First-principles data

Calculations on a ferroelectric Pca2_1 Hf0.5Zr0.5O2(111) film sandwiched between Ru(0001) electrodes under short-circuit conditions (6 cation planes thick, ordered alloy, hcp Ru strained to fit the film, abrupt single-domain model, polarization counted from cubic fluorite, with W in place of all the outermost cations and 1 O added for each outermost cation at its top interface, polarized toward the top interface, planes counted from the interface that the polarization points away from) with r2SCAN+rVV10 (remark: not checked against measurements; the film became distorted at an interface) yield an average Bader charge of the cations in cation plane 1 of 2.56 e, an average Bader charge of the cations in cation plane 2 of 2.67 e, an average Bader charge of the cations in cation plane 3 of 2.67 e, an average Bader charge of the cations in cation plane 4 of 2.67 e, an average Bader charge of the cations in cation plane 5 of 2.67 e and an average Bader charge of the cations in cation plane 6 of 2.50 e.
Calculations on a short-circuited NiAl/KNbO3/NiAl (001) heterostructure with Ni-terminated NiAl and with KNbO3 in the tetragonal P4mm phase (ferroelectric thickness 17 cation layers, KO terminal planes, CsCl-structure NiAl contacts strained to match the film, ideally abrupt interfaces, one domain, first layer next to the electrode that P points away from) with r2SCAN+rVV10 (remark: not checked against measurements) yield an average Bader charge of the cations in cation plane 1 of 0.78 e, an average Bader charge of the cations in cation plane 2 of 2.84 e, an average Bader charge of the cations in cation plane 3 of 0.83 e, an average Bader charge of the cations in cation plane 4 of 2.86 e, an average Bader charge of the cations in cation plane 5 of 0.83 e and an average Bader charge of the cations in cation plane 6 of 2.86 e.
With r2SCAN+rVV10, we obtain for a slab of Pca2_1 Hf0.5Zr0.5O2(111) in contact on both sides with the (111) surface of short-circuited iridium electrodes (abrupt monodomain MFM stack, ordered alloy of 4 cation layers, fcc Ir strained to the ferroelectric's lattice, P with respect to cubic fluorite, layers numbered from tail to head of P) (remark: not checked against measurements) an average Bader charge of the cations in cation plane 1 of 2.60 e, an average Bader charge of the cations in cation plane 2 of 2.67 e, an average Bader charge of the cations in cation plane 3 of 2.67 e and an average Bader charge of the cations in cation plane 4 of 2.55 e.
With r2SCAN+rVV10, we obtain for a shorted parallel-plate capacitor made of (0001)-oriented WZ Ga0.67Sc0.33N and (111)-oriented, titanium-terminated TiN electrodes (8 cation planes thick, ordered alloy with zigzag chains of the rarer cation, rock-salt TiN strained to fit the film, single domain, planes counted from the interface that the polarization points away from) (remark: not checked against measurements; an interface reacted) an average Bader charge of the cations in cation plane 1 of 1.04 e, an average Bader charge of the cations in cation plane 2 of 1.66 e, an average Bader charge of the cations in cation plane 3 of 1.70 e, an average Bader charge of the cations in cation plane 4 of 1.70 e, an average Bader charge of the cations in cation plane 5 of 1.70 e and an average Bader charge of the cations in cation plane 6 of 1.68 e.
With r2SCAN+rVV10, we obtain for (0001)-oriented wurtzite-type Ga0.67Sc0.33N between N-terminated WN(0001) electrodes at zero bias (8 cation planes thick, ordered alloy with zigzag chains of the rarer cation, NiAs-type WN strained to fit the film, abrupt single-domain model, planes counted from the interface that the polarization points away from) (remark: not checked against measurements; an electrode reconstructed) an average Bader charge of the cations in cation plane 1 of 1.72 e, an average Bader charge of the cations in cation plane 2 of 1.71 e, an average Bader charge of the cations in cation plane 3 of 1.70 e, an average Bader charge of the cations in cation plane 4 of 1.70 e, an average Bader charge of the cations in cation plane 5 of 1.69 e and an average Bader charge of the cations in cation plane 6 of 1.70 e.
With r2SCAN+rVV10, we obtain for a ferroelectric Pca2_1 Hf0.5Zr0.5O2(001) film sandwiched between Mo(110) electrodes under short-circuit conditions (8 cation planes thick, ordered alloy, bcc Mo strained to fit the film, abrupt single-domain model, polarization counted from cubic fluorite, with 1/2 O added and 1/2 H added for each outermost cation at its top interface, polarized toward the top interface, planes counted from the interface that the polarization points away from) (remark: not checked against measurements) an average Bader charge of the cations in cation plane 1 of 2.45 e, an average Bader charge of the cations in cation plane 2 of 2.67 e, an average Bader charge of the cations in cation plane 3 of 2.67 e, an average Bader charge of the cations in cation plane 4 of 2.67 e, an average Bader charge of the cations in cation plane 5 of 2.67 e and an average Bader charge of the cations in cation plane 6 of 2.67 e.
Calculations on a shorted capacitor of tetragonal (P4mm) PbTiO3 (001) between Co-ended CoAl(001) electrodes (17 cation planes thick, ending in TiO2, CsCl-type CoAl strained to fit the film, abrupt single-domain model, planes counted from the interface that the polarization points away from) with r2SCAN+rVV10 (remark: not checked against measurements) yield an average Bader charge of the cations in cation plane 1 of 2.21 e, an average Bader charge of the cations in cation plane 2 of 1.44 e, an average Bader charge of the cations in cation plane 3 of 2.30 e, an average Bader charge of the cations in cation plane 4 of 1.43 e, an average Bader charge of the cations in cation plane 5 of 2.30 e and an average Bader charge of the cations in cation plane 6 of 1.43 e.
With r2SCAN+rVV10, we obtain for a shorted capacitor of polar (Pca21) ZrO2 (111) between Rh(111) electrodes (6 cation planes thick, fcc Rh strained to fit the film, abrupt single-domain model, polarization counted from cubic fluorite, planes counted from the interface that the polarization points away from) (remark: not checked against measurements) an average Bader charge of the cations in cation plane 1 of 2.60 e, an average Bader charge of the cations in cation plane 2 of 2.68 e, an average Bader charge of the cations in cation plane 3 of 2.68 e, an average Bader charge of the cations in cation plane 4 of 2.68 e, an average Bader charge of the cations in cation plane 5 of 2.68 e and an average Bader charge of the cations in cation plane 6 of 2.54 e.